## amorphous SiO₂ with 4.1 Si-CH₃ groups/nm², surface C atom (bonded to 2 H, and to N of the adsorbate; 0.9 Å above the adsorbate-free surface's top heavy atom) beside reacted atomic N (turned into CH3N (with CH3 from the slab, on Si)), adsorbate coverage of 0.69 per nm²
HSE06 ΔSCF on r²SCAN+rVV10 geometries results
remark: its lab check passed, but had no case like this; one small patch, and a learned potential made the glass; other products may be lower; about the mean of a spin-split line
C 1s binding energy (referenced to the vacuum level of the adsorbate-free surface, calibrated to one measured line): 290.21 eV

## amorphous Ga-Zn oxide (Ga:Zn = 2:1), Ga atom (bonded to 4 O; 3.57 Å from the defect) at interstitial H (charge -1; as H on metal; nearest metals Ga at 1.6 Å, Ga at 3.3 Å, Ga at 3.4 Å, Ga at 3.5 Å and Ga at 3.5 Å)
LAK on r²SCAN geometries results
remark: such values missed their lab check; a learned potential made the glass; usually not the lowest form at this charge; the sign means little, as η is near 1
C_Q(⁷¹Ga): 14.6 MHz

## elementary step SiH₄* + F* ⟶ SiH₃* + HF* on F-precovered Ir(211) at 12.8 F per nm², surface cell area 1.09 nm²
rev-vdW-DF2 results
remark: not checked against measurements; the layer rearranges into a higher form than its reference, and a lower one may exist; a pose with a barely broken bond is lower; an adsorbed state may be short-lived; it may split as it lands; the products may have a lower form, or attract
reaction energy E_rxn, non-interacting separate adsorbates: -1.09 eV

## Pca2₁ HfO₂ with 6.25% Sc on cation sites, compensated by vacancies on 1.56% of O sites, epitaxially strained to the (111) plane of the polar phase at +2% biaxial strain, in its own lowest-energy orientation, single Hf₃₀Sc₂O₆₃ SQS
DFT-LDA results
remark: not checked against measurements
shortest axis of the pseudocubic unit cell: 5.013 Å
middle pseudocubic lattice parameter: 5.047 Å
long-axis lattice parameter of the pseudocubic cell: 5.214 Å

## non-crystalline Si₂N₂O with functional groups at areal densities of 1.7 nm⁻² (NH₂), 3.4 nm⁻² (OH) and 3.4 nm⁻² (NH), etch step (*N)(*O)2Si(OH) + H2O(g) → (*O)2Si(OH)2 + *NH (H2O breaking the Si-N back bond, with a neighbouring group of the surface as the proton's relay), reacting Si initially has nearest neighbors O at 1.62, 1.63 and 1.63 Å and N at 1.71 Å and loses its bond to the one at 1.71 Å, 1.18 nm² cell
RPBE//r²SCAN+rVV10 results
remark: not checked against measurements; its edge-sharing tetrahedra may be unusually reactive; one patch of a glass that a learned potential made; one site of one small amorphous model; the surface is metastable, as it has a lower form
ΔE (separated reactants → product): 0.43 eV

## OH-terminated amorphous InGaZnO₄ (6.9 OH nm⁻²), band of the O-H stretch of weakly hydrogen-bonded OH bonded to Ga (one mode per cell) at the reacting site before the step O-H* + HfCl4 → O-HfCl3* + HCl, cell area 1.2 nm²
r²SCAN+rVV10 results
remark: such values missed their lab check in r2SCAN+rVV10; one small patch, and a learned potential made the glass; rough for a hydrogen-bonded group
anharmonicity-corrected wavenumber (Morse model): 3491 cm^-1

## clean InAs(110) surface, reaction AsH3(g) → AsH2* + H* (dissociative adsorption; AsH2 goes to the In atom and H to the As atom) at two bonded surface atoms (bare In and bare As), 1.57 nm² surface cell
transition-state theory on rev-vdW-DF2//r²SCAN+rVV10 results
remark: r2SCAN+rVV10 missed its lab check on barriers
log10 of the gas-surface reaction rate in s⁻¹ per free site at a reactant gas pressure of 1 Torr and 400 °C: -2.7
log10 of the gas-surface reaction rate in s⁻¹ per free site at a reactant gas pressure of 1 Torr and 550 °C: -1.6
log10 of the gas-surface reaction rate in s⁻¹ per free site at a reactant gas pressure of 1 Torr and 700 °C: -0.9
log₁₀ of the first-order rate constant for reaction from the adsorbed state, in s⁻¹, at 400 °C: 4.2
log₁₀ of the first-order rate constant for reaction from the adsorbed state, in s⁻¹, at 550 °C: 5.7
log₁₀ of the first-order rate constant for reaction from the adsorbed state, in s⁻¹, at 700 °C: 6.7

## YAl3N4 (Cm), Rh on Y's site, an ordered alloy
G₀W₀@r²SCAN + r²SCAN relaxation energies results
remark: less sure for a partly filled d or f shell; the host's gap may be too narrow; not converged with the cell's size; not checked against measurements
(+2/+1) defect level above the top of the valence band: 0.91 eV
(+1/0) defect level above the top of the valence band: 1.89 eV

## amorphous In-Ga-Zn oxide (In:Ga:Zn = 1:4:1), O atom (bonded to 2 Ga and 1 Zn; 3.42 Å from the defect) at an O vacancy (charge +2; the missing O was bonded to 1 In, 2 Ga and 1 Zn; nearest metals Ga at 1.9 Å, Zn at 2.2 Å, In at 2.3 Å, Ga at 2.4 Å and Ga at 3.5 Å)
r2SCAN meta-GGA results
remark: such values missed their lab check; a learned potential made the glass; includes a lasting rearrangement of the glass
¹⁷O quadrupole coupling constant (C_Q): 3.83 MHz
η_Q: 0.74

## (001)-oriented anatase TiO₂ after surface hydroxylation (4.7 × 10¹⁴ terminal OH groups/cm²), N atom (bonded to H and 2 C) of intact adsorbed imidazole, adsorbate coverage of 0.78 per nm²
r²SCAN ΔSCF on r²SCAN+rVV10 geometries results
remark: the real surface's full reconstruction is left out
N 1s binding energy (referenced to the vacuum level of the adsorbate-free surface, calibrated to one measured line): 407.11 eV

## Ni, niobium–vacancy pair moving on the nickel sublattice, path: the lowest for long-range travel
RPBE results
remark: this method missed its lab check
pressure derivative of the migration barrier, dE_m/dP: 2.2 Å^3
strain derivative of the migration barrier for biaxial strain in the (111) plane (tensile positive), minimum over orientations: -47 meV/%
biaxial strain sensitivity of the activation energy for migration, (111) plane, tension positive, signed maximum over orientations: -23 meV/%
min. dE_m/dε over orientations (uniaxial stress ∥ [100], tensile ε > 0): -84 meV/%
max. dE_m/dε over orientations (uniaxial stress ∥ [100], tensile ε > 0): 47 meV/%

## gaseous GaMe2(tBu), name: (tert-butyl)dimethylgallium
CCSD(T)//ωB97X-D3(BJ) results
remark: not checked against measurements
adiabatic ionization energy (AIE): 7.66 eV

## the gas-phase ligand exchange SiH(CH3)2(N(CH3)2) + AlH3 → SiH2(CH3)(N(CH3)2) + AlH2(CH3)
ωB97M-V//ωB97X-D3(BJ) results
remark: not checked against measurements
298 K activation enthalpy for the singlet channel measured from the separated-reactant asymptote: 54.6 kJ mol⁻¹

## Ge atom dissolved interstitially in amorphous Ta₅₀C₂₅N₂₅, initially placed in the largest voids and relaxed, averaged over sites
RPBE on r²SCAN geometries results
remark: not checked against measurements; a learned potential made the glass; the glass settled further at some sites
insertion energy relative to bulk Ge: 1.01 eV

## θ-TaN(0001), with a full layer of NH in the places of the next N, reaction N-H* + Hf(NMe2)4 → N-Hf(NMe2)3* + HNMe2 (first ligand exchange), 0.89 nm² surface cell
RPBE//r²SCAN+rVV10 results
remark: not checked against measurements; includes a rearrangement after desorption; its electronic state is in doubt
energy cost of desorbing the gaseous product from the surface: -1.71 eV

## Fe substituting for Mo next to O substituting for S in free-standing single-layer 2H-MoS₂
r²SCAN+rVV10+SOC results
remark: such values missed their lab check
(+1/0) defect level above the top of the valence band: 0.28 eV
(+1/0) defect level below the bottom of the conduction band: 1.45 eV
(+1/0) charge transition level relative to the vacuum level: -5.85 eV
(0/−1) defect level above the top of the valence band: 1.20 eV
(0/−1) defect level below the bottom of the conduction band: 0.53 eV
(0/-1) charge transition level relative to the vacuum level: -4.92 eV

## amorphous oxide with a metal composition of In:Ga:Zn = 5:1:6, O atom (of those within 4 Å) whose 1s level changes most at interstitial H (charge -1)
LAK ΔSCF on r²SCAN geometries results
remark: not checked against measurements; a learned potential made the glass; some sites include a lasting rearrangement of the glass; most sites probably have a lower form
O 1s ΔBE spread (1σ over 28 sites): 0.49 eV

## ZrSiO₄ (I4₁/amd), nearest-neighbor F_O–Al_Si pair, charge -1, spin 1/2, about Cs symmetry, nucleus: Zr with 7 O at 2.16 to 2.34 Å and 1 F at 2.25 Å, with the most spin
DD-PBE0 on HSE06 geometries results
remark: hardly checked against measurements for such a metal; much of the isotropic part may be the PAW potential's error; the isotropic part is numerically unsure by about 3 MHz; the orbital term is left out, and may be large; the isotropic part lacks core polarization
a_iso(⁹¹Zr): 186 MHz

## strontium- and germanium-codoped wurtzite AlN, with 25% and 25% of cation sites occupied, respectively, fully relaxed, single Al₂₄Sr₁₂Ge₁₂N₄₈ SQS, single domain
HSE06 hybrid DFT results
remark: the same calculation in r2SCAN+rVV10 missed its lab check
piezoelectric tensor component d33: 4.0 pm/V
piezoelectric tensor component d31: -2.0 pm/V
piezoelectric tensor component d15: -3.2 pm/V
piezoelectric strain coefficient d33,f of a laterally clamped film, along c: 2.60 pm/V

## HfB₂ (P6/mmm), vacancy-assisted platinum migration, replacing hafnium, with a hafnium-site vacancy as its partner
r2SCAN meta-GGA results
QTAIM charge of Pt in the ground-state configuration: -0.36 e
local magnetic moment on Pt in the most stable configuration: 0 μB
defect relaxation volume in the ground state: -1.2 Å^3
closest Pt-B contact in the lowest-energy structure: 2.18 Å
closest Pt-Hf contact in the lowest-energy structure: 2.82 Å

## AlN (P63mc) at a doping level of 1.3×10²¹ cm⁻³ (2.78% substitution of N by P), neutral dopants arranged periodically, fixed undoped r2SCAN cell, without spin-orbit interaction
HSE06 on r²SCAN geometries results
remark: not checked against measurements
host-band free-carrier count per dopant: 0.00
theoretical E_g (undoped host): 5.582 eV
theoretical gap between occupied and unoccupied bands of the doped supercell at the sampled k-points: 4.737 eV

## silicon nitride wet-etch step in which aqueous F⁻ with NH₄⁺ breaks the Si-N bond of the model cluster Si(NHSiH₃)F₂-NHSiH₃, associative (A) path, second alternative to the lowest found, 3 added explicit waters, 1 M preassembled etchant
ωB97M-V/C-PCM//B3LYP-D4 results
remark: this method missed its lab check; ωB97M-V's Si-N barriers are far below those from measured etch rates
ΔG‡(25 °C, largest rise from reactants or any earlier minimum): 59.6 kJ mol⁻¹

## the reaction SiCl3CH3* → CH3* + SiCl3* on Co/Si-terminated CoSi2(110)
RPBE//rev-vdW-DF2 results
remark: a lower path, on which other bonds change too, may exist
TS energy vs. gas-phase reactant: 2.37 eV

## (0001)-oriented β-Si₃N₄ capped with F and NH at respective areal densities of 6.0 and 6.0 per nm², etch step (*N)2SiF2 + CH3F(g) → (*N)SiF3 + *N(CH3) (CH3F breaking the Si-N back bond; once the site has reacted with 1 HF; the site also has a dative bond to *NH2), 1.50 nm² surface cell
RPBE//r²SCAN+rVV10 results
remark: r2SCAN+rVV10 missed its lab check on barriers
activation energy E_a with respect to the adsorbed reactant state: 2.82 eV
TS energy relative to isolated reactants: 2.85 eV
reverse activation barrier: 1.60 eV
overall barrier height (largest energy of any state relative to any preceding state): 2.85 eV

## t-HfO₂ (space group P42/nmc) with 3.12% Ca on cation sites, 1.56% compensating V_O and 3.12% uncompensated V_O, each per O site, zero pressure, one Hf₃₁CaO₆₁ SQS
r2SCAN meta-GGA results
remark: the same calculation in r2SCAN+rVV10 missed its lab check; the tetragonal cell is distorted, and is tetragonal only on average
ε_r^S (static, mean): 35.4
smallest principal static relative permittivity, strain-clamped: 19.5
intermediate principal value of the clamped static dielectric tensor: 38.5
largest principal static dielectric constant at fixed strain: 48.1

## nitrogen substituting for oxygen near the interface of amorphous HfO₂ on amorphous InGa₃Zn₂O₈, 1.5 Å into the amorphous InGa3Zn2O8 from interface 1, at a site bonded to 2 Ga + 1 Hf, Fermi level at the VBM of amorphous InGa3Zn2O8, against N2 molecules and O2 molecules
HISS results
remark: one site in one model; includes a wider rearrangement of the stack; not converged with the cell's size; its depth differs with its charge; not checked against measurements
E^f (q = +5): -11.59 eV
E^f (q = +4): -8.66 eV

## monoclinic HfO2 (P21/c), F on O's site next to La on Hf's site, charge +1, spin 1/2, on the O site with 3 Hf at a mean 2.08 Å, about C1 symmetry, nucleus: La with 6 O at 2.28 to 2.43 Å and 1 F at 2.32 Å, part of the defect, 2.35 Å from the atom with the most spin
HSE06 hybrid DFT results
remark: the isotropic part lacks core polarization
¹³⁹La Fermi contact hyperfine coupling: 122 MHz
anisotropic HF constant b of ¹³⁹La (defined by A∥ = a + 2b): 40.6 MHz

## Ga-Zn-O in the amorphous phase (Ga:Zn at. ratio 5:1), Ga atom (bonded to 4 O; 3.98 Å from the defect) at interstitial H (charge +1; as a hydroxyl; nearest metals Ga at 2.3 Å, Ga at 2.8 Å, Ga at 2.9 Å, Zn at 2.9 Å and Ga at 3.1 Å)
LAK on r²SCAN geometries results
remark: such values missed their lab check; a learned potential made the glass
C_Q(⁷¹Ga): 30.6 MHz

## a Se vacancy with added 2 F near the interface of amorphous Al2O3 on monolayer WSe2, 1.6 Å into the monolayer WSe2 from interface 1
r²SCAN+rVV10 results
remark: one site in one model; the passivant doesn't stay bonded at the defect; not checked against measurements
binding energy (positive if bound) relative to 2 separate atoms of interstitial F 0.1 Å into the amorphous Al2O3 (Fermi level at the CBM of monolayer WSe2): -0.58 eV

## gas-phase reaction of Sb(N(CH₃)₂)3 with OH to form Sb(CH₃NCH₂)(N(CH₃)₂)2 and H₂O
collision theory for hard spheres 5 Å across results
remark: not checked against measurements; no saddle was found, and the real rate may be far lower
upper bound on log10 k_HPL at 100 °C (k in cm³/molecule/s): -9.3
upper bound on log10 k_HPL at 200 °C (k in cm³/molecule/s): -9.2
upper bound on log10 k_HPL at 300 °C (k in cm³/molecule/s): -9.2
upper bound on log10 k_HPL at 400 °C (k in cm³/molecule/s): -9.1

## initially bare In0.5Ga0.5As(110), after adsorbing 2.7 Cl per nm², removal of one surface atom as AsCl3(g), 1.46 nm² cell
rev-vdW-DF2//r²SCAN+rVV10 results
remark: not checked against measurements; a rebuilt layer, which a real surface needn't reach; an upper bound; the alloy is an ordered stand-in
E_removal (easiest site found, any ligands from the surface): 3.50 eV

## InGaZnO4 (R3m) with Tl on 6.25% of the Zn sites (7.7×10²⁰ cm⁻³), crystal with Ga and Zn in separate layers, periodic array of neutral dopants, at the undoped r2SCAN lattice, no spin-orbit coupling
LAK on r²SCAN geometries results
remark: not checked against measurements; the Fermi level is uncertain
electron Fermi energy referenced to the conduction band edge: 0.815 eV